Computed values

When ThEuGe<sub>2</sub>O<sub>7</sub> (space group C2) is calculated with r²SCAN, the ω<sub>p</sub> is 0.53 eV, the RMS Fermi velocity is 1.27 ×10⁵ m/s, the ρλ is 468 ×10⁻¹⁶ Ω m², the minimum unscreened plasma frequency is 0.52 eV, the Drude plasma energy (maximum over directions) is 0.56 eV and the ρ × λ (best axis) is 428 ×10⁻¹⁶ Ω m².
We ran r²SCAN on intermetallic La<sub>12</sub>Co<sub>6</sub>Sn (space group Im-3) and found that its ω<sub>p</sub> is 1.73 eV, its RMS Fermi velocity is 2.21 ×10⁵ m/s, its ρλ is 41.1 ×10⁻¹⁶ Ω m² and its current spin polarization is 11 %.
When V5Si (space group Cmmm) is calculated with r²SCAN, the ω<sub>p</sub> is 3.71 eV, the RMS Fermi velocity is 2.76 ×10⁵ m/s, the ρλ is 10.6 ×10⁻¹⁶ Ω m², the minimum unscreened plasma frequency is 3.50 eV, the Drude plasma energy (maximum over directions) is 3.87 eV and the ρ × λ (best axis) is 10.0 ×10⁻¹⁶ Ω m².
We ran r²SCAN on Ti<sub>3</sub>SnC (titanium tin carbide) (space group Cmcm) and found that its ω<sub>p</sub> is 3.26 eV, its RMS Fermi velocity is 3.44 ×10⁵ m/s, its ρλ is 16.3 ×10⁻¹⁶ Ω m², its minimum unscreened plasma frequency is 2.03 eV, its Drude plasma energy (maximum over directions) is 4.29 eV and its ρ × λ (best axis) is 9.73 ×10⁻¹⁶ Ω m².
We ran r²SCAN on L12 RhMn<sub>3</sub> (space group Pm-3m) and found that its ω<sub>p</sub> is 3.83 eV, its RMS Fermi velocity is 4.70 ×10⁵ m/s, its ρλ is 16.8 ×10⁻¹⁶ Ω m² and its current spin polarization is -49 %.
We ran r²SCAN on Ca3AgZn2 (space group P4/mmm) and found that its ω<sub>p</sub> is 5.74 eV, its RMS Fermi velocity is 6.73 ×10⁵ m/s, its ρλ is 11.1 ×10⁻¹⁶ Ω m², its minimum unscreened plasma frequency is 5.68 eV, its Drude plasma energy (maximum over directions) is 5.78 eV and its ρ × λ (best axis) is 10.9 ×10⁻¹⁶ Ω m².
When La2Mg6Ge3 (space group P-62m) is calculated with r²SCAN, the ω<sub>p</sub> is 1.44 eV, the RMS Fermi velocity is 3.58 ×10⁵ m/s, the ρλ is 91.3 ×10⁻¹⁶ Ω m², the minimum unscreened plasma frequency is 1.34 eV, the Drude plasma energy (maximum over directions) is 1.62 eV and the ρ × λ (best axis) is 75.0 ×10⁻¹⁶ Ω m².
When Zr<sub>6</sub>RhAs<sub>2</sub> (zirconium rhodium arsenide) (space group P-62m) is calculated with r²SCAN, the ω<sub>p</sub> is 3.31 eV, the RMS Fermi velocity is 3.37 ×10⁵ m/s, the ρλ is 15.8 ×10⁻¹⁶ Ω m², the minimum unscreened plasma frequency is 2.38 eV, the Drude plasma energy (maximum over directions) is 4.64 eV and the ρ × λ (best axis) is 8.31 ×10⁻¹⁶ Ω m².
When Ni5Rh4Zn (space group C2/m) is calculated with r²SCAN, the ω<sub>p</sub> is 4.50 eV, the RMS Fermi velocity is 3.07 ×10⁵ m/s, the ρλ is 9.72 ×10⁻¹⁶ Ω m², the minimum unscreened plasma frequency is 3.80 eV, the Drude plasma energy (maximum over directions) is 4.82 eV and the ρ × λ (best axis) is 8.34 ×10⁻¹⁶ Ω m².
We ran r²SCAN on intermetallic AgAu<sub>5</sub>Al (space group P4/mmm) and found that its ω<sub>p</sub> is 7.26 eV, its RMS Fermi velocity is 11.6 ×10⁵ m/s, its ρλ is 11.3 ×10⁻¹⁶ Ω m², its minimum unscreened plasma frequency is 7.23 eV, its Drude plasma energy (maximum over directions) is 7.30 eV and its ρ × λ (best axis) is 11.3 ×10⁻¹⁶ Ω m².
We ran r²SCAN on intermetallic Ta<sub>5</sub>Nb<sub>2</sub>Ni<sub>6</sub> (space group R-3m) and found that its ω<sub>p</sub> is 2.64 eV, its RMS Fermi velocity is 1.85 ×10⁵ m/s, its ρλ is 14.5 ×10⁻¹⁶ Ω m², its minimum unscreened plasma frequency is 2.51 eV, its Drude plasma energy (maximum over directions) is 2.87 eV and its ρ × λ (best axis) is 12.7 ×10⁻¹⁶ Ω m².
When CaLa3Y2Te6 (space group C2/m) is calculated with r²SCAN+rVV10, the ω<sub>p</sub> is 3.83 eV, the RMS Fermi velocity is 5.50 ×10⁵ m/s, the ρλ is 19.7 ×10⁻¹⁶ Ω m², the minimum unscreened plasma frequency is 3.44 eV, the Drude plasma energy (maximum over directions) is 4.25 eV and the ρ × λ (best axis) is 16.6 ×10⁻¹⁶ Ω m².
We ran r²SCAN on Mo<sub>3</sub>Zn<sub>3</sub>N (molybdenum zinc nitride) (space group Fd-3m) and found that its ω<sub>p</sub> is 2.42 eV, its RMS Fermi velocity is 2.32 ×10⁵ m/s and its ρλ is 20.5 ×10⁻¹⁶ Ω m².
When intermetallic YMgZn<sub>2</sub>Ga<sub>2</sub> (space group P-3m1) is calculated with r²SCAN, the ω<sub>p</sub> is 5.32 eV, the RMS Fermi velocity is 8.62 ×10⁵ m/s, the ρλ is 15.4 ×10⁻¹⁶ Ω m², the minimum unscreened plasma frequency is 4.95 eV, the Drude plasma energy (maximum over directions) is 6.00 eV and the ρ × λ (best axis) is 12.4 ×10⁻¹⁶ Ω m².
We ran r²SCAN on La3Ni2Si4 (space group C2/m) and found that its ω<sub>p</sub> is 2.57 eV, its RMS Fermi velocity is 3.05 ×10⁵ m/s, its ρλ is 24.8 ×10⁻¹⁶ Ω m², its minimum unscreened plasma frequency is 1.83 eV, its Drude plasma energy (maximum over directions) is 3.07 eV and its ρ × λ (best axis) is 18.6 ×10⁻¹⁶ Ω m².
We ran r²SCAN on intermetallic Y<sub>2</sub>Mg<sub>5</sub> (space group Ibam) and found that its ω<sub>p</sub> is 3.20 eV, its RMS Fermi velocity is 3.49 ×10⁵ m/s, its ρλ is 18.1 ×10⁻¹⁶ Ω m², its minimum unscreened plasma frequency is 2.94 eV, its Drude plasma energy (maximum over directions) is 3.34 eV and its ρ × λ (best axis) is 16.7 ×10⁻¹⁶ Ω m².
We ran r²SCAN on ordered CaMg<sub>0.2</sub>Zn<sub>0.8</sub> (space group P4/mmm) and found that its ω<sub>p</sub> is 5.42 eV, its RMS Fermi velocity is 6.97 ×10⁵ m/s, its ρλ is 12.6 ×10⁻¹⁶ Ω m², its minimum unscreened plasma frequency is 5.38 eV, its Drude plasma energy (maximum over directions) is 5.49 eV and its ρ × λ (best axis) is 12.2 ×10⁻¹⁶ Ω m².
We ran r²SCAN on Ag<sub>6</sub>F<sub>5</sub> (silver fluoride) (space group C2/m) and found that its ω<sub>p</sub> is 2.41 eV, its RMS Fermi velocity is 4.80 ×10⁵ m/s, its ρλ is 41.5 ×10⁻¹⁶ Ω m², its minimum unscreened plasma frequency is 1.82 eV, its Drude plasma energy (maximum over directions) is 2.77 eV and its ρ × λ (best axis) is 30.0 ×10⁻¹⁶ Ω m².
When C15 Laves phase Ru<sub>2</sub>Gd (space group Fd-3m) is calculated with r²SCAN, the ω<sub>p</sub> is 4.86 eV, the RMS Fermi velocity is 4.06 ×10⁵ m/s, the ρλ is 9.18 ×10⁻¹⁶ Ω m² and the current spin polarization is -4 %.
We ran r²SCAN on intermetallic YNiAl<sub>5</sub> (space group P4/mmm) and found that its ω<sub>p</sub> is 5.15 eV, its RMS Fermi velocity is 7.81 ×10⁵ m/s, its ρλ is 15.4 ×10⁻¹⁶ Ω m², its minimum unscreened plasma frequency is 3.46 eV, its Drude plasma energy (maximum over directions) is 5.81 eV and its ρ × λ (best axis) is 12.4 ×10⁻¹⁶ Ω m².
We ran r²SCAN on intermetallic YPd<sub>2</sub>Zn<sub>3</sub> (space group P6/mmm) and found that its ω<sub>p</sub> is 6.16 eV, its RMS Fermi velocity is 7.02 ×10⁵ m/s, its ρλ is 9.98 ×10⁻¹⁶ Ω m², its minimum unscreened plasma frequency is 5.60 eV, its Drude plasma energy (maximum over directions) is 7.17 eV and its ρ × λ (best axis) is 8.01 ×10⁻¹⁶ Ω m².
We ran r²SCAN on intermetallic ReOs<sub>3</sub> (space group P6<sub>3</sub>/mmc) and found that its ω<sub>p</sub> is 5.75 eV, its RMS Fermi velocity is 5.97 ×10⁵ m/s, its ρλ is 9.59 ×10⁻¹⁶ Ω m², its minimum unscreened plasma frequency is 4.47 eV, its Drude plasma energy (maximum over directions) is 7.69 eV and its ρ × λ (best axis) is 5.60 ×10⁻¹⁶ Ω m².
We ran r²SCAN on intermetallic Ba<sub>3</sub>Ca<sub>4</sub>Au<sub>4</sub> (space group Immm) and found that its ω<sub>p</sub> is 2.55 eV, its RMS Fermi velocity is 3.22 ×10⁵ m/s, its ρλ is 27.4 ×10⁻¹⁶ Ω m², its minimum unscreened plasma frequency is 2.34 eV, its Drude plasma energy (maximum over directions) is 2.79 eV and its ρ × λ (best axis) is 22.8 ×10⁻¹⁶ Ω m².
We ran r²SCAN on intermetallic LaNi<sub>3</sub> (space group R-3m) and found that its ω<sub>p</sub> is 4.38 eV, its RMS Fermi velocity is 3.72 ×10⁵ m/s, its ρλ is 10.6 ×10⁻¹⁶ Ω m², its minimum unscreened plasma frequency is 2.69 eV, its Drude plasma energy (maximum over directions) is 5.01 eV and its ρ × λ (best axis) is 8.14 ×10⁻¹⁶ Ω m².
When NaZrS<sub>2</sub> (sodium zirconium sulfide) (space group R-3m) is calculated with r²SCAN, the ω<sub>p</sub> is 3.94 eV, the RMS Fermi velocity is 5.56 ×10⁵ m/s, the ρλ is 18.1 ×10⁻¹⁶ Ω m², the minimum unscreened plasma frequency is 1.30 eV, the Drude plasma energy (maximum over directions) is 4.74 eV and the ρ × λ (best axis) is 12.5 ×10⁻¹⁶ Ω m².
We ran r²SCAN+U+rVV10 on NiTeF<sub>2</sub> (space group R-3m) and found that its ω<sub>p</sub> is 6.43 eV, its RMS Fermi velocity is 10.7 ×10⁵ m/s, its ρλ is 15.9 ×10⁻¹⁶ Ω m², its Drude plasma energy (maximum over directions) is 7.88 eV, its ρ × λ (best axis) is 10.6 ×10⁻¹⁶ Ω m² and its current spin polarization is 0.0 %.
We ran r²SCAN on Pd<sub>4</sub>InSb (palladium indium antimonide) (space group Pnma) and found that its ω<sub>p</sub> is 3.86 eV, its RMS Fermi velocity is 6.21 ×10⁵ m/s, its ρλ is 21.8 ×10⁻¹⁶ Ω m², its minimum unscreened plasma frequency is 3.41 eV, its Drude plasma energy (maximum over directions) is 4.22 eV and its ρ × λ (best axis) is 17.7 ×10⁻¹⁶ Ω m².
We ran r²SCAN+rVV10 on Ca<sub>2</sub>YTe<sub>3</sub> (calcium yttrium telluride) (space group Immm) and found that its ω<sub>p</sub> is 3.35 eV, its RMS Fermi velocity is 6.09 ×10⁵ m/s, its ρλ is 27.7 ×10⁻¹⁶ Ω m², its minimum unscreened plasma frequency is 3.05 eV, its Drude plasma energy (maximum over directions) is 3.50 eV and its ρ × λ (best axis) is 24.9 ×10⁻¹⁶ Ω m².
When Sr<sub>3</sub>Rh<sub>4</sub>Ge<sub>4</sub> (strontium rhodium germanide) (space group I-43m) is calculated with r²SCAN, the ω<sub>p</sub> is 2.31 eV, the RMS Fermi velocity is 3.07 ×10⁵ m/s and the ρλ is 31.7 ×10⁻¹⁶ Ω m².
When intermetallic SrPtGa<sub>3</sub> (space group Cmcm) is calculated with r²SCAN, the ω<sub>p</sub> is 4.01 eV, the RMS Fermi velocity is 6.81 ×10⁵ m/s, the ρλ is 22.3 ×10⁻¹⁶ Ω m², the minimum unscreened plasma frequency is 3.71 eV, the Drude plasma energy (maximum over directions) is 4.22 eV and the ρ × λ (best axis) is 21.1 ×10⁻¹⁶ Ω m².
We ran r²SCAN on intermetallic TiNb<sub>3</sub>Ga<sub>4</sub> (space group Pmn2<sub>1</sub>) and found that its ω<sub>p</sub> is 2.79 eV, its RMS Fermi velocity is 3.49 ×10⁵ m/s, its ρλ is 23.3 ×10⁻¹⁶ Ω m², its minimum unscreened plasma frequency is 2.73 eV, its Drude plasma energy (maximum over directions) is 2.88 eV and its ρ × λ (best axis) is 21.2 ×10⁻¹⁶ Ω m².
We ran r²SCAN on YMg6Ag2 (space group P4/mmm) and found that its ω<sub>p</sub> is 6.17 eV, its RMS Fermi velocity is 8.56 ×10⁵ m/s, its ρλ is 11.5 ×10⁻¹⁶ Ω m², its minimum unscreened plasma frequency is 5.43 eV, its Drude plasma energy (maximum over directions) is 6.50 eV and its ρ × λ (best axis) is 10.5 ×10⁻¹⁶ Ω m².